compound; space group; method; energy of formation [eV per atom]
rhombohedral MgPb2Sn2Te5; R3m, rhombohedral; SevenNet-0 (machine-learned potential); -0.46
kravtsovite (PdAg2S); -; MACE-MPA-0 (machine-learned potential); -0.12
tetragonal ZrMn2Al5; I4/mmm, tetragonal; r2SCAN; -0.44
orthorhombic BaRuN3; Pmc21, orthorhombic; PBEsol; -0.32